First-principles data

r2SCAN with independent particles and HSE06's gap, at long wavelengths run on ordered Mg0.2Zn0.8S (P3m1, #156) finished: independent-particle birefringence Δn in the long-wavelength limit = 0.008, long-wavelength refractive index (IPA) = 2.22
r2SCAN with independent particles and HSE06's gap, at long wavelengths run on MnZrO3 (R3c, #161) finished: independent-particle birefringence Δn in the long-wavelength limit = 0.050, long-wavelength refractive index (IPA) = 2.06
r2SCAN with independent particles and HSE06's gap, at long wavelengths run on Zn3BeS4 (R3m, #160) finished: independent-particle birefringence Δn in the long-wavelength limit = 0.022, long-wavelength refractive index (IPA) = 2.27
r2SCAN with independent particles and HSE06's gap, at long wavelengths run on Al2Se5 (C2/m) finished: independent-particle birefringence Δn in the long-wavelength limit = 0.993, long-wavelength refractive index (IPA) = 2.96
r2SCAN+D4 with independent particles and HSE06's gap, at long wavelengths run on Y2Te3 (Fddd, #70) finished: independent-particle birefringence Δn in the long-wavelength limit = 0.008, long-wavelength refractive index (IPA) = 2.85
r2SCAN with independent particles and HSE06's gap, at long wavelengths run on Ca3In2O6 (Pmc21, #26) finished: independent-particle birefringence Δn in the long-wavelength limit = 0.036, long-wavelength refractive index (IPA) = 1.91
r2SCAN with independent particles and HSE06's gap, at long wavelengths run on Bi2Ti4O11 (C2/m) finished: independent-particle birefringence Δn in the long-wavelength limit = 0.110, long-wavelength refractive index (IPA) = 2.35
r2SCAN with independent particles and HSE06's gap, at long wavelengths run on HfZr2N4 (Cmcm, #63) finished: independent-particle birefringence Δn in the long-wavelength limit = 0.393, long-wavelength refractive index (IPA) = 3.15
r2SCAN with independent particles and HSE06's gap, at long wavelengths run on Ga8O5(BO4)(BO3)3 (Cm) finished: independent-particle birefringence Δn in the long-wavelength limit = 0.042, long-wavelength refractive index (IPA) = 1.68
r2SCAN with independent particles and HSE06's gap, at long wavelengths run on ordered ZnSe0.2S0.8 (I-4m2, #119) finished: independent-particle birefringence Δn in the long-wavelength limit = 0.001, long-wavelength refractive index (IPA) = 2.32
r2SCAN with independent particles and HSE06's gap, at long wavelengths run on NaSbTe2 (R-3m, #166) finished: independent-particle birefringence Δn in the long-wavelength limit = 0.580, long-wavelength refractive index (IPA) = 3.94
r2SCAN+rVV10 with independent particles and HSE06's gap, at long wavelengths run on ordered In0.5Al0.5N (Pmc21, #26) finished: independent-particle birefringence Δn in the long-wavelength limit = 0.058, long-wavelength refractive index (IPA) = 2.26
r2SCAN+U with independent particles and r2SCAN+U's gap, at long wavelengths run on CuV4O11 (Cm, #8) finished: independent-particle birefringence Δn in the long-wavelength limit = 0.192, long-wavelength refractive index (IPA) = 2.62
an independent-particle absorption spectrum (r2SCAN+rVV10, shifted to HSE06's gap) run on Sr3CdO4 (Pm-3m, #221) finished: independent-particle birefringence Δn in the long-wavelength limit = 0.000, variation of the optical absorption onset with polarisation = 0.00 eV, long-wavelength refractive index (IPA) = 2.01, independent-particle electronic dielectric constant = 4.03, calculated absorption onset relative to the band gap = 0.57 eV
r2SCAN with independent particles and G0W0's gap, at long wavelengths run on ordered In0.25Ga0.75N (Pmn21, #31) finished: independent-particle birefringence Δn in the long-wavelength limit = 0.024, long-wavelength refractive index (IPA) = 2.29
r2SCAN with independent particles and HSE06's gap, at long wavelengths run on tetragonal GeO2 finished: independent-particle birefringence Δn in the long-wavelength limit = 0.077, long-wavelength refractive index (IPA) = 1.91 [lab value: refractive index 2.016 (crystalline, 6-coordinated Ge, at 589 nm, mean over crystal directions if anisotropic); GeO2 (hexagonal, P3121): size of the birefringence 0.04]
r2SCAN with independent particles and G0W0's gap, at long wavelengths run on ordered Mg0.8Cd0.2Te (I-4, #82) finished: independent-particle birefringence Δn in the long-wavelength limit = 0.000, long-wavelength refractive index (IPA) = 2.24
r2SCAN with independent particles and HSE06's gap, at long wavelengths run on LiCuIn2Te4 (I-4, #82) finished: independent-particle birefringence Δn in the long-wavelength limit = 0.050, long-wavelength refractive index (IPA) = 2.82
r2SCAN with independent particles and HSE06's gap, at long wavelengths run on SrTiO3 (Amm2) finished: independent-particle birefringence Δn in the long-wavelength limit = 0.015, long-wavelength refractive index (IPA) = 2.21 [lab value: SrTiO3 (Pm-3m): refractive index 2.49 (average index); SrTiO3 (phase not stated): size of the birefringence 0.0024 (single crystal, fully 18O-substituted, approximate low-temperature maximum, under 1.40 kV/cm along [110], rotating analyzer)]
r2SCAN with independent particles and G0W0's gap, at long wavelengths run on ordered ZnSnSb0.5P1.5 (C2, #5) finished: independent-particle birefringence Δn in the long-wavelength limit = 0.165, long-wavelength refractive index (IPA) = 3.40
r2SCAN with independent particles and HSE06's gap, at long wavelengths run on trirutile MgSb2O6 finished: independent-particle birefringence Δn in the long-wavelength limit = 0.081, long-wavelength refractive index (IPA) = 1.89 [lab value: refractive index 1.885 (bystromite, at 589 nm)]
r2SCAN with independent particles and HSE06's gap, at long wavelengths run on ZrSnO4 (Cmmm, #65) finished: independent-particle birefringence Δn in the long-wavelength limit = 0.116, long-wavelength refractive index (IPA) = 1.99
r2SCAN with independent particles and HSE06's gap, at long wavelengths run on La2Zr2O5S2 (I4/mmm, #139) finished: independent-particle birefringence Δn in the long-wavelength limit = 0.009, long-wavelength refractive index (IPA) = 2.20
r2SCAN+rVV10 with independent particles and HSE06's gap, at long wavelengths run on Mg2HgZnS4 (I-42m) finished: independent-particle birefringence Δn in the long-wavelength limit = 0.042, long-wavelength refractive index (IPA) = 2.24